Simulation summary

r2SCAN meta-GGA run on MnGaAl3 (space group Imma), neutral Mn vacancy finished: vacancy-induced change in total magnetic moment = 3.8 Bohr magnetons
r²SCAN+rVV10 run on barium magnesium nitride BaMg2N2 (space group P-3m1), neutral missing Ba atom finished: vacancy-induced change in total magnetic moment = 0.00 Bohr magnetons